{"compound": "TiSeTe", "space_group": "P3m1, #156", "system": "2D slab, 5 layers", "method": "PBE+D3(BJ)", "mean distance to the nearest neighbour [Å]": 2.608, "height between the outermost atoms [Å]": 28.28, "mean spacing of the layers [Å]": 6.241}
{"compound": "TaNbCS", "space_group": "Imm2, #44", "system": "(010) facet, 7.9 Å film", "method": "GGA-PBEsol", "mean distance to the nearest neighbour [Å]": 2.251, "distance between the film's outermost nuclei [Å]": 6.459, "shortest distance between two atoms [Å]": 2.093}
{"compound": "MgPt2Al", "system": "(001) film, about 10 Å thick (on the ordered crystal's own axes), with Ag for the outermost Mg", "method": "GGA-PBEsol", "mean distance to the nearest neighbour [Å]": 2.554, "height between the outermost atoms [Å]": 8.749, "distance from a replaced site to the nearest atom of the rest of the film [Å]": 2.745}
{"compound": "HfTiSi2", "space_group": "Pmn21, #31", "system": "(100) facet, 3.7 Å film", "method": "GGA-PBEsol", "mean distance to the nearest neighbour [Å]": 2.515, "distance between the film's outermost nuclei [Å]": 2.141, "shortest distance between two atoms [Å]": 2.419}
{"compound": "ZnSiN2 (zinc silicon nitride)", "space_group": "R3m, #160", "system": "(11-20) facet, 9.2 Å film", "method": "GGA-PBEsol", "mean distance to the nearest neighbour [Å]": 1.759, "distance between the film's outermost nuclei [Å]": 8.430, "shortest distance between two atoms [Å]": 1.639}
{"compound": "WMoSe3Te", "space_group": "C2/m, #12", "system": "2D slab, 2 layers", "method": "PBE+D3(BJ)", "mean distance to the nearest neighbour [Å]": 2.564, "height between the outermost atoms [Å]": 10.13, "mean spacing of the layers [Å]": 6.420}
{"compound": "Ga2AlPAs2", "space_group": "Imm2, #44", "system": "(010) facet, 11.9 Å film", "method": "GGA-PBEsol", "mean distance to the nearest neighbour [Å]": 2.383, "distance between the film's outermost nuclei [Å]": 10.36, "shortest distance between two atoms [Å]": 2.330}
{"compound": "HfTiGe2", "space_group": "Amm2", "system": "(010) surface, 5.7 Å film", "method": "GGA-PBEsol", "mean distance to the nearest neighbour [Å]": 2.664, "distance between the film's outermost nuclei [Å]": 4.114, "shortest distance between two atoms [Å]": 2.597}
{"compound": "TiAl2", "system": "film with its surfaces parallel to the (010) planes, about 12 Å thick, with Ni for the outermost Al", "method": "GGA-PBEsol", "mean distance to the nearest neighbour [Å]": 2.609, "height between the outermost atoms [Å]": 9.903, "distance from a replaced site to the nearest atom of the rest of the film [Å]": 2.472}
{"compound": "VCrCl6", "space_group": "R3, #146", "system": "2D slab, 2 layers", "method": "rev-vdW-DF2", "mean distance to the nearest neighbour [Å]": 2.348, "height between the outermost atoms [Å]": 8.420, "mean spacing of the layers [Å]": 5.731}
{"compound": "HgGeSb2", "space_group": "R3m", "system": "(11-20) surface, 9.0 Å film", "method": "GGA-PBEsol", "mean distance to the nearest neighbour [Å]": 2.655, "distance between the film's outermost nuclei [Å]": 7.936, "shortest distance between two atoms [Å]": 2.571}
{"compound": "Sb4SeTe5", "space_group": "P2/m", "system": "sheet, 1 layer", "method": "r²SCAN+D3(BJ)", "mean distance to the nearest neighbour [Å]": 2.993, "height between the outermost atoms [Å]": 7.385, "lattice constant a [Å]": 4.220, "lattice constant b [Å]": 7.302}
{"compound": "MoRuNi", "space_group": "C2/m, #12", "system": "(100) facet, 9.3 Å film", "method": "r2SCAN meta-GGA", "mean distance to the nearest neighbour [Å]": 2.472, "distance between the film's outermost nuclei [Å]": 8.316, "shortest distance between two atoms [Å]": 2.428}
{"compound": "IrCoGeSi", "system": "(100) film, about 14 Å thick (on the ordered crystal's own axes), with Pd for the outermost Ge", "method": "GGA-PBE", "mean distance to the nearest neighbour [Å]": 2.370, "height between the outermost atoms [Å]": 12.99, "distance from a replaced site to the nearest atom of the rest of the film [Å]": 2.536}
{"compound": "ScInN2", "space_group": "P4/mmm, #123", "system": "(110) facet, 6.8 Å film", "method": "DFT-LDA", "mean distance to the nearest neighbour [Å]": 2.211, "distance between the film's outermost nuclei [Å]": 4.583, "shortest distance between two atoms [Å]": 2.159}
{"compound": "Al4TaNb3Te16", "system": "2D slab", "method": "GGA-PBEsol", "mean distance to the nearest neighbour [Å]": 2.759, "height between the outermost atoms [Å]": 3.531, "lattice constant a [Å]": 13.74, "lattice constant b [Å]": 14.27, "mean distance from Nb to its 6 nearest neighbours [Å]": 2.784, "mean distance from Ta to its 6 nearest neighbours [Å]": 2.777}
{"compound": "CdHg2STe2", "space_group": "P3m1", "system": "(11-20) surface, 9.1 Å film", "method": "GGA-PBE", "mean distance to the nearest neighbour [Å]": 2.677, "distance between the film's outermost nuclei [Å]": 7.671, "shortest distance between two atoms [Å]": 2.523}
{"compound": "NaAgO2", "space_group": "C2/m", "system": "(100) surface, 8.4 Å film", "method": "GGA-PBEsol", "mean distance to the nearest neighbour [Å]": 2.091, "distance between the film's outermost nuclei [Å]": 6.157, "shortest distance between two atoms [Å]": 1.996}
{"compound": "Na2CeYSe4", "space_group": "C2/m, #12", "system": "(010) facet, 4.2 Å film", "method": "GGA-PBEsol", "mean distance to the nearest neighbour [Å]": 2.751, "distance between the film's outermost nuclei [Å]": 2.755, "shortest distance between two atoms [Å]": 2.674}
{"compound": "Zr3CN2", "space_group": "P-3m1, #164", "system": "(10-10) facet, 8.5 Å film", "method": "GGA-PBEsol", "mean distance to the nearest neighbour [Å]": 2.139, "distance between the film's outermost nuclei [Å]": 7.109, "shortest distance between two atoms [Å]": 2.026}
{"compound": "Al2PSb", "space_group": "R3m", "system": "(11-20) surface, 4.1 Å film", "method": "GGA-PBE", "mean distance to the nearest neighbour [Å]": 2.398, "distance between the film's outermost nuclei [Å]": 3.018, "shortest distance between two atoms [Å]": 2.309}
{"compound": "LiZrNbCu", "space_group": "Pmm2, #25", "system": "(010) facet, 19.5 Å film", "method": "GGA-PBE", "mean distance to the nearest neighbour [Å]": 2.620, "distance between the film's outermost nuclei [Å]": 18.50, "shortest distance between two atoms [Å]": 2.384}
{"compound": "NbWMo2", "space_group": "Cmm2, #35", "system": "(010) facet, 6.8 Å film", "method": "GGA-PBE", "mean distance to the nearest neighbour [Å]": 2.716, "distance between the film's outermost nuclei [Å]": 4.675, "shortest distance between two atoms [Å]": 2.671}
{"compound": "FeCoN", "space_group": "Pmn21, #31", "system": "(100) facet, 5.6 Å film", "method": "GGA-PBE", "mean distance to the nearest neighbour [Å]": 1.841, "distance between the film's outermost nuclei [Å]": 4.219, "shortest distance between two atoms [Å]": 1.781}